Relaxed structures from a DFT study of interstitial Co at the perfect 60° dislocation in Si (Fd-3m)

They can include metastable forms and reference structures, such as a clean host or a free molecule. Learned potentials proposed many of the starting structures, and made any amorphous part.

The defect in the dipole's cell (CoSi576, charge +1, net moment 2 μB), relaxed in r2SCAN:
577
Lattice="18.2425 -18.9558 -1.0481 21.6862 18.9558 0.6063 0 0 15.3992" pbc="T T T"
Si 23.809 -0.393 -0.194
Si 25.946 0.447 -0.201
Si 17.624 -2.761 -0.063
Si 19.822 -16.201 0.008
Si 22.108 -15.403 0.021
Si 20.046 -6.724 0.049
Si 22.258 -5.927 0.046
Si 15.475 -3.599 0.006
Si 22.1 -3.563 -0.037
Si 24.3 -2.723 -0.029
Si 15.485 -15.432 0.065
Si 15.637 -13.081 0.134
Si 22.273 -13.034 0.07
Si 17.843 -12.25 0.087
Si 24.547 -12.272 0.111
Si 17.889 -9.891 0.105
Si 24.593 -9.877 0.106
Si 20.1 -9.087 0.08
Si 13.498 -6.834 0.144
Si 26.842 -6.648 0.119
Si 15.64 -5.951 0.085
Si 29.127 -3.313 0.107
Si 11.298 -3.18 0.142
Si 13.539 -9.152 0.174
Si 26.849 -9.076 0.167
Si 29.098 -5.767 0.185
Si 11.34 -9.883 0.341
Si 31.558 -2.629 0.349
Si 10.891 -0.932 0.33
Si 32.237 -0.319 0.444
Si 9.128 -6.143 0.481
Si 38.796 -0.426 0.51
Si 34.512 0.4 0.515
Si 6.913 -6.783 0.603
Si 9.144 -3.858 0.587
Si 34.952 2.734 0.728
Si 4.991 -2.747 0.755
Si 30.795 3.84 0.895
Si 33.024 6.767 0.879
Si 5.435 -0.412 0.968
Si 7.71 0.309 1.038
Si 1.147 0.412 0.972
Si 30.809 6.126 1
Si 8.4 2.619 1.132
Si 28.598 9.867 1.14
Si 29.057 0.913 1.166
Si 28.639 3.161 1.339
Si 10.841 3.288 1.341
Si 10.841 5.742 1.295
Si 26.438 6.821 1.335
Si 13.088 9.06 1.313
Si 26.398 9.139 1.307
Si 24.303 13.067 1.348
Si 17.675 5.913 1.431
Si 24.293 5.949 1.392
Si 13.093 6.633 1.359
Si 19.886 6.711 1.43
Si 19.837 9.074 1.4
Si 15.344 9.861 1.373
Si 22.048 9.879 1.375
Si 22.097 12.238 1.394
Si 15.392 12.256 1.371
Si 17.666 13.02 1.412
Si 24.458 15.419 1.417
Si 15.619 2.726 1.494
Si 22.302 2.758 1.539
Si 17.826 3.548 1.513
Si 24.449 3.598 1.462
Si 17.833 15.388 1.462
Si 20.119 16.188 1.475
Si 13.973 -0.458 1.673
Si 20.53 -0.41 1.727
Si 16.11 0.389 1.661
Si 22.703 0.416 1.717
Si 27.176 -0.28 1.75
Si 18.759 -15.399 1.945
Si 18.749 -3.57 1.88
Si 25.537 -3.506 1.915
Si 14.374 -2.808 1.925
Si 20.932 -2.757 1.86
Si 16.523 -16.237 1.969
Si 18.929 -13.039 2.001
Si 21.168 -12.238 1.996
Si 21.218 -9.87 2.005
Si 16.795 -9.099 2.036
Si 23.458 -9.084 2.021
Si 16.735 -6.746 2.011
Si 23.419 -6.703 1.982
Si 18.919 -5.93 1.965
Si 25.657 -5.893 2.028
Si 12.363 -3.909 2.046
Si 27.801 -2.626 1.951
Si 14.577 -12.262 2.067
Si 14.611 -9.926 2.095
Si 27.975 -9.925 2.109
Si 30.233 -6.623 2.135
Si 12.435 -6.191 2.122
Si 32.522 -5.883 2.245
Si 10.237 -9.164 2.305
Si 32.643 -3.497 2.284
Si 34.992 -2.761 2.349
Si 31.181 0.713 2.27
Si 10.229 -6.864 2.366
Si 35.506 -0.431 2.435
Si 8.125 -2.952 2.547
Si 37.775 0.381 2.454
Si 5.865 -5.964 2.552
Si 5.939 -3.637 2.648
Si 33.96 3.615 2.67
Si 10.845 -0.899 2.775
Si 31.755 2.939 2.762
Si 34.057 5.945 2.774
Si 2.19 -0.399 2.897
Si 4.479 0.405 2.936
Si 8.568 -0.67 2.959
Si 4.953 2.742 2.994
Si 29.718 6.828 2.975
Si 29.698 9.131 3.036
Si 7.299 3.463 3.059
Si 7.419 5.855 3.092
Si 27.55 6.054 3.242
Si 9.708 6.596 3.196
Si 11.963 9.898 3.22
Si 25.309 9.936 3.226
Si 12.148 2.624 3.321
Si 14.285 5.877 3.305
Si 16.519 6.692 3.344
Si 23.188 6.732 3.318
Si 16.483 9.071 3.308
Si 23.136 9.086 3.294
Si 18.721 9.859 3.325
Si 18.775 12.227 3.334
Si 25.345 12.262 3.259
Si 21.015 13.029 3.33
Si 25.549 2.845 3.412
Si 14.394 3.494 3.384
Si 21.169 3.562 3.446
Si 27.654 3.729 3.371
Si 21.004 5.921 3.362
Si 21.191 15.389 3.389
Si 23.435 16.219 3.371
Si 12.688 0.305 3.502
Si 18.987 2.751 3.46
Si 17.216 -0.423 3.629
Si 19.378 0.404 3.622
Si 23.901 -0.377 3.676
Si 26.077 0.535 3.681
Si 22.067 -3.578 3.815
Si 17.63 -2.766 3.795
Si 24.269 -2.741 3.821
Si 19.822 -16.197 3.859
Si 15.47 -15.431 3.901
Si 22.105 -15.396 3.871
Si 22.271 -13.03 3.919
Si 17.841 -12.252 3.935
Si 20.1 -9.088 3.929
Si 20.043 -6.724 3.896
Si 15.639 -5.958 3.941
Si 22.261 -5.939 3.897
Si 15.484 -3.603 3.851
Si 11.221 -3 3.856
Co 26.534 -1.971 3.873
Si 15.631 -13.077 3.972
Si 24.544 -12.27 3.958
Si 17.887 -9.892 3.954
Si 24.59 -9.878 3.956
Si 26.848 -9.088 4.015
Si 13.511 -6.874 4.049
Si 26.84 -6.665 3.968
Si 29.084 -5.781 4.031
Si 29.087 -3.333 3.981
Si 13.543 -9.184 4.053
Si 11.337 -9.906 4.197
Si 31.517 -2.628 4.19
Si 32.072 -0.297 4.208
Si 9.137 -6.098 4.319
Si 34.416 0.412 4.325
Si 6.923 -6.757 4.445
Si 9.136 -3.799 4.411
Si 38.808 -0.431 4.366
Si 5.016 -2.749 4.622
Si 34.927 2.737 4.561
Si 33.015 6.741 4.737
Si 1.136 0.418 4.817
Si 30.804 3.783 4.771
Si 5.536 -0.423 4.859
Si 30.801 6.083 4.863
Si 7.88 0.288 4.976
Si 8.432 2.625 4.993
Si 28.601 9.891 4.984
Si 10.847 5.747 5.15
Si 26.425 6.86 5.132
Si 26.395 9.171 5.128
Si 10.856 3.297 5.2
Si 24.295 5.951 5.239
Si 13.097 6.635 5.21
Si 13.09 9.06 5.165
Si 15.345 9.859 5.225
Si 22.048 9.879 5.227
Si 22.099 12.239 5.247
Si 15.396 12.251 5.224
Si 24.309 13.063 5.21
Si 15.608 2.725 5.342
Si 28.719 2.981 5.324
Si 24.441 3.596 5.338
Si 17.672 5.909 5.284
Si 19.885 6.708 5.284
Si 19.837 9.073 5.252
Si 17.669 13.015 5.262
Si 17.838 15.38 5.313
Si 24.474 15.418 5.281
Si 20.12 16.184 5.324
Si 22.295 2.76 5.383
Si 17.823 3.542 5.365
Si 13.841 -0.504 5.497
Si 16.006 0.377 5.497
Si 20.544 -0.411 5.554
Si 22.705 0.418 5.559
Si 18.753 -3.574 5.732
Si 20.935 -2.757 5.727
Si 27.227 -0.295 5.682
Si 16.508 -16.232 5.812
Si 18.751 -15.402 5.794
Si 21.166 -12.241 5.848
Si 23.417 -6.707 5.839
Si 18.928 -5.931 5.819
Si 12.29 -3.74 5.809
Si 25.546 -3.516 5.808
Si 14.376 -2.812 5.763
Si 18.925 -13.041 5.852
Si 14.595 -12.276 5.923
Si 21.216 -9.872 5.856
Si 16.8 -9.097 5.887
Si 23.457 -9.088 5.874
Si 16.744 -6.742 5.862
Si 12.386 -6.065 5.938
Si 25.657 -5.901 5.867
Si 27.803 -2.656 5.886
Si 14.628 -9.951 5.955
Si 27.975 -9.919 5.962
Si 30.233 -6.615 5.985
Si 10.24 -9.146 6.145
Si 32.52 -5.872 6.088
Si 32.642 -3.481 6.124
Si 10.221 -6.844 6.205
Si 34.99 -2.755 6.188
Si 35.467 -0.419 6.248
Si 31.383 0.655 6.225
Si 37.755 0.385 6.286
Si 5.883 -5.959 6.407
Si 8.187 -2.952 6.42
Si 29.104 0.876 6.39
Si 5.983 -3.629 6.512
Si 34.003 3.623 6.535
Si 31.816 2.939 6.636
Si 34.074 5.949 6.63
Si 2.17 -0.395 6.729
Si 4.439 0.416 6.747
Si 4.952 2.747 6.836
Si 29.708 6.848 6.815
Si 8.769 -0.727 6.916
Si 7.299 3.478 6.9
Si 7.418 5.865 6.938
Si 29.701 9.148 6.876
Si 9.708 6.603 7.046
Si 27.575 3.891 7.132
Si 27.503 6.174 7.057
Si 23.142 9.087 7.145
Si 11.963 9.904 7.07
Si 25.327 9.911 7.087
Si 25.363 12.248 7.115
Si 12.15 2.592 7.18
Si 14.39 3.484 7.237
Si 14.282 5.869 7.158
Si 21.013 5.918 7.213
Si 16.516 6.687 7.195
Si 23.197 6.734 7.17
Si 16.481 9.067 7.159
Si 18.718 9.857 7.175
Si 18.772 12.224 7.186
Si 21.011 13.026 7.18
Si 21.184 15.385 7.238
Si 23.42 16.224 7.214
Si 18.992 2.749 7.31
Si 25.562 2.798 7.256
Si 21.176 3.557 7.301
Si 17.217 -0.419 7.444
Si 12.751 0.278 7.425
Si 23.808 -0.394 7.522
Si 19.393 0.402 7.454
Si 25.945 0.445 7.519
Si 17.624 -2.761 7.639
Si 19.822 -16.201 7.708
Si 22.108 -15.403 7.721
Si 20.047 -6.723 7.749
Si 22.259 -5.927 7.749
Si 15.475 -3.598 7.705
Si 22.105 -3.562 7.665
Si 24.308 -2.724 7.685
Si 15.484 -15.432 7.765
Si 15.637 -13.081 7.834
Si 22.273 -13.034 7.77
Si 17.843 -12.25 7.787
Si 24.547 -12.272 7.811
Si 17.889 -9.891 7.805
Si 24.594 -9.877 7.809
Si 20.1 -9.086 7.781
Si 13.498 -6.834 7.844
Si 26.843 -6.648 7.822
Si 15.64 -5.951 7.786
Si 11.298 -3.18 7.842
Si 13.54 -9.152 7.873
Si 26.85 -9.076 7.866
Si 29.097 -5.761 7.885
Si 29.122 -3.302 7.873
Si 11.341 -9.882 8.041
Si 10.892 -0.932 8.03
Si 31.557 -2.629 8.055
Si 32.238 -0.32 8.149
Si 9.128 -6.144 8.181
Si 38.796 -0.425 8.211
Si 34.512 0.4 8.216
Si 6.913 -6.784 8.303
Si 9.144 -3.858 8.287
Si 34.951 2.735 8.429
Si 4.992 -2.747 8.455
Si 30.795 3.843 8.596
Si 33.026 6.769 8.578
Si 5.435 -0.412 8.668
Si 7.71 0.309 8.738
Si 1.147 0.412 8.672
Si 30.81 6.128 8.7
Si 29.043 0.912 8.839
Si 8.4 2.619 8.832
Si 28.598 9.866 8.84
Si 28.641 3.161 9.035
Si 10.841 3.288 9.041
Si 10.841 5.742 8.996
Si 26.439 6.816 9.036
Si 13.088 9.06 9.014
Si 26.399 9.135 9.007
Si 24.303 13.067 9.048
Si 17.676 5.913 9.131
Si 24.296 5.939 9.094
Si 13.093 6.633 9.059
Si 19.886 6.711 9.13
Si 19.837 9.074 9.099
Si 15.344 9.861 9.073
Si 22.048 9.878 9.075
Si 22.097 12.237 9.094
Si 15.392 12.256 9.071
Si 17.666 13.02 9.111
Si 24.459 15.419 9.117
Si 15.62 2.725 9.194
Si 22.307 2.753 9.241
Si 17.827 3.547 9.214
Si 24.457 3.586 9.175
Si 17.833 15.388 9.162
Si 20.119 16.188 9.174
Si 13.973 -0.458 9.373
Si 20.533 -0.413 9.427
Si 16.111 0.388 9.361
Si 22.706 0.411 9.44
Si 27.182 -0.29 9.457
Si 18.758 -15.399 9.645
Si 18.755 -3.569 9.578
Si 25.542 -3.498 9.639
Si 14.375 -2.808 9.625
Si 20.938 -2.759 9.568
Si 16.522 -16.237 9.669
Si 18.929 -13.039 9.701
Si 21.168 -12.238 9.696
Si 21.218 -9.871 9.705
Si 16.795 -9.099 9.736
Si 23.456 -9.082 9.722
Si 16.736 -6.745 9.711
Si 23.418 -6.702 9.685
Si 18.921 -5.929 9.666
Si 25.651 -5.883 9.721
Si 12.363 -3.909 9.746
Si 27.779 -2.602 9.708
Si 14.576 -12.263 9.767
Si 14.611 -9.926 9.794
Si 27.974 -9.921 9.811
Si 30.233 -6.619 9.837
Si 12.435 -6.191 9.822
Si 32.522 -5.881 9.944
Si 10.237 -9.164 10.005
Si 32.648 -3.496 9.988
Si 34.993 -2.761 10.049
Si 31.166 0.712 9.964
Si 10.23 -6.864 10.066
Si 35.503 -0.43 10.138
Si 8.126 -2.952 10.247
Si 37.773 0.381 10.155
Si 5.865 -5.964 10.251
Si 5.939 -3.637 10.348
Si 33.956 3.613 10.37
Si 10.846 -0.899 10.475
Si 31.751 2.935 10.462
Si 34.056 5.944 10.474
Si 2.19 -0.398 10.597
Si 4.479 0.405 10.636
Si 8.568 -0.67 10.658
Si 4.953 2.742 10.694
Si 29.717 6.827 10.675
Si 29.698 9.13 10.736
Si 7.299 3.464 10.759
Si 7.42 5.856 10.793
Si 27.553 6.046 10.941
Si 9.708 6.598 10.896
Si 11.962 9.902 10.919
Si 25.31 9.935 10.925
Si 12.148 2.624 11.021
Si 14.285 5.877 11.005
Si 16.519 6.692 11.043
Si 23.19 6.729 11.017
Si 16.483 9.072 11.007
Si 23.137 9.083 10.993
Si 18.721 9.86 11.024
Si 18.775 12.228 11.034
Si 25.345 12.261 10.959
Si 21.015 13.029 11.029
Si 25.557 2.801 11.117
Si 14.394 3.494 11.083
Si 21.171 3.563 11.145
Si 27.647 3.719 11.07
Si 21.005 5.92 11.061
Si 21.191 15.389 11.088
Si 23.435 16.22 11.07
Si 12.689 0.305 11.201
Si 18.99 2.749 11.16
Si 17.217 -0.424 11.329
Si 19.379 0.402 11.321
Si 23.924 -0.389 11.38
Si 26.089 0.493 11.385
Si 22.106 -3.556 11.513
Si 17.633 -2.767 11.493
Si 24.319 -2.737 11.534
Si 19.823 -16.197 11.559
Si 15.467 -15.432 11.601
Si 22.105 -15.395 11.57
Si 22.271 -13.029 11.619
Si 17.84 -12.252 11.635
Si 20.1 -9.086 11.628
Si 20.048 -6.721 11.595
Si 15.639 -5.958 11.641
Si 22.26 -5.923 11.595
Si 15.487 -3.603 11.55
Si 11.221 -3 11.555
Si 15.63 -13.078 11.672
Si 24.545 -12.267 11.658
Si 17.888 -9.892 11.653
Si 24.592 -9.875 11.655
Si 26.847 -9.075 11.714
Si 13.512 -6.874 11.748
Si 26.839 -6.65 11.669
Si 29.089 -5.763 11.73
Si 29.085 -3.313 11.682
Si 13.543 -9.184 11.753
Si 11.337 -9.906 11.897
Si 31.508 -2.637 11.889
Si 32.057 -0.301 11.906
Si 9.137 -6.098 12.018
Si 34.404 0.411 12.025
Si 6.923 -6.757 12.145
Si 9.136 -3.799 12.111
Si 38.808 -0.431 12.066
Si 5.016 -2.748 12.321
Si 34.924 2.735 12.261
Si 33.015 6.741 12.436
Si 1.135 0.418 12.517
Si 30.801 3.782 12.471
Si 5.536 -0.423 12.558
Si 30.801 6.081 12.562
Si 7.88 0.288 12.675
Si 8.433 2.625 12.693
Si 28.601 9.89 12.684
Si 10.847 5.748 12.849
Si 26.426 6.856 12.83
Si 26.395 9.167 12.827
Si 10.856 3.298 12.899
Si 24.296 5.946 12.938
Si 13.097 6.636 12.91
Si 13.09 9.062 12.864
Si 15.345 9.859 12.924
Si 22.048 9.879 12.925
Si 22.099 12.239 12.946
Si 15.395 12.251 12.923
Si 24.309 13.063 12.909
Si 15.609 2.725 13.041
Si 28.717 2.98 13.027
Si 24.445 3.592 13.026
Si 17.672 5.91 12.983
Si 19.884 6.709 12.982
Si 19.836 9.074 12.951
Si 17.668 13.015 12.962
Si 17.84 15.38 13.012
Si 24.474 15.418 12.981
Si 20.121 16.184 13.023
Si 22.298 2.76 13.081
Si 17.824 3.542 13.063
Si 13.841 -0.504 13.196
Si 16.006 0.377 13.196
Si 22.705 0.417 13.239
Si 20.545 -0.413 13.254
Si 18.758 -3.573 13.432
Si 20.939 -2.76 13.415
Si 27.246 -0.317 13.38
Si 16.507 -16.233 13.511
Si 18.751 -15.403 13.493
Si 21.165 -12.242 13.547
Si 23.414 -6.707 13.534
Si 18.928 -5.931 13.517
Si 12.291 -3.74 13.509
Si 25.537 -3.509 13.493
Si 14.378 -2.812 13.462
Si 18.924 -13.042 13.551
Si 14.594 -12.276 13.622
Si 21.215 -9.874 13.555
Si 16.8 -9.097 13.586
Si 23.454 -9.087 13.572
Si 16.745 -6.742 13.561
Si 12.386 -6.065 13.637
Si 25.647 -5.891 13.573
Si 27.782 -2.635 13.552
Si 14.629 -9.951 13.654
Si 27.974 -9.916 13.659
Si 30.233 -6.615 13.68
Si 10.24 -9.146 13.845
Si 32.521 -5.871 13.788
Si 32.646 -3.481 13.818
Si 10.221 -6.844 13.905
Si 34.991 -2.755 13.888
Si 35.464 -0.418 13.945
Si 31.37 0.656 13.925
Si 37.753 0.385 13.984
Si 5.883 -5.959 14.107
Si 8.187 -2.952 14.12
Si 29.091 0.88 14.114
Si 5.983 -3.628 14.212
Si 34.002 3.623 14.234
Si 31.815 2.937 14.334
Si 34.074 5.949 14.33
Si 2.17 -0.394 14.428
Si 4.439 0.417 14.446
Si 4.952 2.748 14.535
Si 29.708 6.848 14.514
Si 8.769 -0.727 14.615
Si 7.299 3.479 14.6
Si 7.418 5.866 14.637
Si 29.701 9.148 14.576
Si 9.707 6.605 14.745
Si 27.574 3.892 14.834
Si 27.503 6.175 14.758
Si 23.142 9.089 14.843
Si 11.963 9.905 14.769
Si 25.327 9.911 14.784
Si 25.363 12.248 14.814
Si 12.15 2.593 14.879
Si 14.39 3.484 14.936
Si 14.282 5.87 14.857
Si 21.013 5.92 14.911
Si 16.515 6.687 14.894
Si 23.196 6.736 14.865
Si 16.48 9.067 14.858
Si 18.718 9.857 14.875
Si 18.772 12.224 14.885
Si 21.01 13.026 14.88
Si 21.184 15.385 14.937
Si 23.42 16.224 14.913
Si 18.992 2.75 15.01
Si 25.559 2.801 14.952
Si 21.174 3.56 14.995
Si 17.216 -0.419 15.144
Si 12.751 0.278 15.124
Si 19.392 0.402 15.15
